First-principles data

The reaction O-H* + MoCl5 → O-MoCl4* + HCl at a full inhibitor layer of (dimethylamino)trimethylsilane (bound by SiMe3(NMe2) + H* → SiC3H9* + C2H7N; 2.5 per nm²), less one molecule per cell, on hydroxylated SiO₂(101) in the α-cristobalite phase with 4.9 single (Q³) silanol sites per nm² (1.63 nm² supercell) was studied in r2SCAN+rVV10 (remark: an unconfirmed saddle), where its reacting H···Cl separation at the transition state equals 1.86 Å, its reacting Mo···O separation at the transition state equals 1.98 Å, its shortest reacting O–H bond distance in the transition-state structure, of 3 equals 1.01 Å, its maximum reacting O-H separation at the transition state among 3 equals 1.72 Å and its reacting Mo···Cl separation at the transition state equals 2.52 Å.
Within transition-state theory on HSE06-D3(BJ)//r2SCAN+rVV10, HfCl4 adsorbed on a full inhibitor layer of butanethiol (bound by BuSH + NH2* → C4H9S* + NH3; 3.8 per nm²) on aminated (001) surface of monoclinic HfO₂ with bridging NH₂ and OH densities of 3.8 and 3.8 nm⁻², respectively (supercell area 1.06 nm², p_gas = 10 Pa) (remark: not checked against measurements; the slab has a lower form; with estimated vibrations) is found to have a log10 of the equilibrium fractional coverage by the intact molecule at 250 °C, ignoring reactions of -9.2.
Within RPBE//r2SCAN+rVV10, the reaction C7H18NSi* + H2 → SiMe3(NEt2) + H* at a full inhibitor layer of (diethylamino)trimethylsilane (bound by SiMe3(NEt2) → SiC7H18N* + ½ H2; 1.9 per nm²) on clean (0001) facet of Ru (1.57 nm² supercell) (remark: r2SCAN+rVV10 missed its lab check on layers' densities and losses; includes a rearrangement of the surface; the adsorbed molecule has a nearly broken bond; the saddle covers only part of the step) is found to have an ETS − EIS, with the adsorbed state as initial state (IS) of 0.03 eV.
H2O adsorbed on a full inhibitor layer of ethanol (bound by EtOH + OH* → C2H5O* + H2O; 3.4 per nm²) on amorphous MoO₃ with 4.1 OH/nm² (model of the native oxide on Mo) (1.46 nm² supercell) was studied in r2SCAN+rVV10 (remark: one patch of a glass that a learned potential made), where its shortest distance from the molecule's O to the surface's Mo equals 2.39 Å, its shortest distance from the molecule's H to the surface's O equals 2.02 Å and its Bader net charge of the adsorbate equals 0.04 e.
Within optB88-vdW//r2SCAN+rVV10, the reaction Cu(dmap)2 → C10H23CuN2O2* + H* (by C-H scission; Cu(dmap)2 = bis(1-dimethylamino-2-propoxo)copper) on clean (111) facet of Cu (1.48 nm² supercell) (remark: not checked against measurements) is found to have an energy change from isolated reactants to adsorbed products, surface annealed of -2.04 eV.
The reaction Hf(OiPr)4 → Hf(OiPr)3* + OiPr* (Hf(OiPr)4 = tetraisopropoxohafnium) at a full inhibitor layer of aniline (bound by aniline → C6H6N* + ½ H2; 2.7 per nm²), less one molecule per cell, on bare W(110) (1.48 nm² cell) was studied in r2SCAN+rVV10 (remark: not checked against measurements), where its reaction energy to the adsorbed products, relative to the separated reactants equals -1.48 eV.
Within r2SCAN+rVV10, the reaction Ru(tmm)(CO)3 → Ru(CO)3* + tmm* (Ru(tmm)(CO)3 = tricarbonyl(trimethylenemethane)ruthenium) on 0.50 ML O/Mo(110) in the (2×1) phase (3-fold hollow sites) (1.12 nm² supercell) (remark: not checked against measurements) is found to have an energy change from isolated reactants to adsorbed products, surface annealed of -1.24 eV.
Within optB88-vdW//r2SCAN+rVV10, the reaction Mo(CO)6 → Mo(CO)5* + CO* at a full inhibitor layer of aniline (bound by aniline → C6H6N* + ½ H2; 4.5 per nm²), less one molecule per cell, on clean (100)-oriented TiN surface (1.78 nm² supercell) (remark: not checked against measurements) is found to have a reaction energy to the adsorbed products, relative to the separated reactants of 0.13 eV.